Calculated properties

crystal	symmetry	case	theory	S (600 K, doping 1e+18 cm⁻³) [uV/K]	S (600 K, doping 1e+19 cm⁻³) [uV/K]	S (600 K, doping 1e+20 cm⁻³) [uV/K]	S (600 K, doping 1e+21 cm⁻³) [uV/K]
AgSc(CO$_{3}$)$_{2}$	C2/c	n-type carriers	HSE06+SOC	-670	-473	-288	-141